According to HSE06, In2Te3S2 (C2/m) has a calculated minimum direct band gap of 1.46 eV.
According to r2SCAN, SrLaVMoO6 (P21) has an E_f of -2.95 eV/atom.
According to r2SCAN+U, MgFeV4O12 (C2/c) has a volume of 13.8 Å³/atom.
According to r2SCAN, Li5GeP3 (Imm2) has a volume of 16.4 Å³/atom.
At the r2SCAN+rVV10 level, Tl3TaS2 (P-6m2) shows an E_f of -0.66 eV/atom.
According to Boltzmann equation in PET-MAD, on a structure that the potential relaxed and DFT didn't, KNaMgSiO4 (Pca21) (temperature: 300) has a mean LTC at 300 K (phonon Boltzmann equation, machine-learned force field) of 1.70 W/mK, a direction-averaged LTC in the isotopically pure limit at 300 K (MLP-based phonon BTE) of 1.70 W/mK, an average phonon linewidth as a percentage of frequency at 300 K from a BTE calculation with a machine learning potential (MLP) of 3.70 %, a coherence (tunnelling) conductivity normalised to total κL at 300 K (BTE, MLIP force constants) of 44.00 %, a fraction of the scattering of heat-carrying phonons arising from four-phonon (4ph) processes at 300 K in a Boltzmann transport calculation with a machine learning interatomic potential (MLIP) of 14.0 % and a mean free path above which phonons carry half of the heat at 300 K (Boltzmann transport, machine-learned potential) of 13.8 nm.
According to r2SCAN, of the electrons alone, at long wavelengths, Ba9Zr8SnO27 (P-31m) has a birefringence Δn of 0.001 and a n of 2.107.
At the HSE06 level, Tl2HgSnTe4 (I-42m) shows a calculated minimum direct band gap of 0.81 eV and a calculated energy gap including spin-orbit interaction of 0.38 eV.
According to r2SCAN, a (100)-oriented surface of NaLiTlSb (P4/nmm) (remark: perhaps lowered by a distortion) has a surface formation energy of 0.36 J m-2.
According to r2SCAN, LuAgMgTe3 (P63mc) (temperature: 300) has a c-axis phonon thermal conductivity κph at T = 300 K (Boltzmann transport equation, r²SCAN meta-GGA) of 0.69 W/mK.
At the r2SCAN+rVV10 level, Cs2PtTe8Se8 (P-4b2) shows a shear modulus μ of 8 GPa and a Young modulus of 23 GPa.
At the r2SCAN level, CsHo2Te3 (R3m) shows a charge-current spin polarization Pj (majority spin positive) of 0.00 %, a minimum plasma energy ħω_p over all directions of 0.28 eV, a largest principal plasma frequency of 3.35 eV, a resistivity × mean free path (ρλ) of 40.4 10⁻¹⁶ Ω m², a ρλ figure of merit along the optimum axis of 27.1 10⁻¹⁶ Ω m² and a root-mean-square Fermi speed ⟨v_F²⟩^(1/2) of 6.07 10⁵ m/s.
According to HSE06, Cs2PdC2 (P-3m1) has a calculated minimum direct band gap of 2.61 eV.
At the rev-vdW-DF2 level, ZrAsSe (Immm) shows a ρ_calc of 6.65 g cm⁻³, a formation energy ΔEcp relative to the most competing phases of -40 meV/atom and a DOS(EF) of 0.13 per eV per atom.
According to r2SCAN, a (11-24)-oriented surface of WMo3N6 (P63/mcm) has a surface formation energy of 2.35 J m-2.
According to perturbation theory (r2SCAN), KIn3Se4 (I422) (temperature: 600, bands: hse06, carriers: electrons, doping: 19) has an electronic contribution to the dielectric constant as entered in AMSET of 7.7.
According to r2SCAN+rVV10, Na4UO5 (I4/m) has a shear modulus μ of 44 GPa and a Young modulus of 107 GPa.
At the HSE06 level, NaAuO2 (I41/amd) shows a calculated VBM–CBM gap of 3.07 eV.
At the DD-r2SCANH with spin-orbit coupling level, ZnB2Se4 (I-4) shows a calculated VBM–CBM gap of 3.33 eV.
According to HSE06, BaB2C8 (Cc) has a volume of 13.3 Å³/atom.
According to isotropic Eliashberg theory in r2SCAN, C15 LaRh2 has an isotropic Eliashberg Tc of 0.0 K.
At the HSE06 level, SnTe3O8 (Ia-3) shows a magnetic moment per atom of 0.00 μ_B/atom.
At the r2SCAN level, In4Ga3N7 (P31) shows a volume of 13.6 Å³/atom.
According to Boltzmann equation in PET-MAD, on a structure that the potential relaxed and DFT didn't, LiAg3Si2O6 (Pca21) (temperature: 300) has a mean LTC at 300 K (phonon Boltzmann equation, machine-learned force field) of 1.03 W/mK, a largest principal value of the lattice thermal conductivity tensor at 300 K (machine learning interatomic potential, phonon BTE) of 1.35 W/mK, a smallest eigenvalue of κ_lat (ML potential, phonon BTE, T = 300 K) of 0.76 W/mK, a ratio of maximum to minimum directional lattice thermal conductivity at 300 K from the Boltzmann transport equation with a machine learning interatomic potential of 1.78, a direction-averaged LTC in the isotopically pure limit at 300 K (MLP-based phonon BTE) of 1.04 W/mK and an average phonon linewidth as a percentage of frequency at 300 K from a BTE calculation with a machine learning potential (MLP) of 5.09 %.